DFT results

Crystal, Case, Theory, Remark, BE(Hf 4f7/2) relative to E_vac of the surface prior to adsorption (single-line experimental calibration) [eV]
"HfO2(001) (monoclinic, aminated, 3.8 bridging NH2 + 3.8 bridging OH per nm²)", "surface Hf atom (bonded to 6 O; 1.7 Å below the adsorbate-free surface's top heavy atom) beside intact adsorbed hexafluoroacetylacetone (enol), coverage = 0.95/nm2", r²SCAN ΔSCF on r²SCAN+rVV10 geometries, "its lab check passed, but had no case like this; the surface is metastable, as it has a lower form; its calibration, in a metal, may not carry over; at best metastable, as a reacted form is lower; a bond of the surface opens; less sure for a transition metal in a compound", 20.85